Calculated properties

Compound; Space group; Theory; Remark; E_f [eV/atom]; measured
tetragonal NiCoSi4; P4/mmm; GGA-PBEsol; doubtful: it includes the strain energy of another functional's geometry; -0.6; -
trigonal CuCoSbAs; P3m1; r²SCAN; doubtful: it includes the strain energy of another functional's geometry; 0.0; -
rhombohedral Ni3B; R-3c; SevenNet-0 (machine-learned potential); -; -0.2; Ni3B (orthorhombic, Pnma): formation enthalpy = -88.9 kJ/mol, or -0.23 eV/atom (298 K)
Cd2ZnO3; P-6m2; r²SCAN; -; -1.3; -
cubic Pt7Li; Fm-3m; GGA-PBE; -; -0.3; -
monoclinic PdPtGeSi; Pm; GGA-PBE; -; -0.5; -
trigonal AlGaAsSb; P3m1; SevenNet-0+D3(BJ) (machine-learned potential); -; -0.2; -
cubic CeBaNaAsO6; F-43m; SCAN; doubtful: it includes the strain energy of another functional's geometry; -2.6; -
tetragonal Cr6Ca2P5; I4/mmm; GGA-PBE; -; -0.5; -
LaBiAl2O6; I-42m; GGA-PBE; -; -2.7; -
trigonal VPbGe2; P3m1; GGA-PBE; doubtful; 0.2; -
tetragonal Ga3As2Sb; I-4m2; SevenNet-l3i5 (machine-learned potential); -; -0.3; -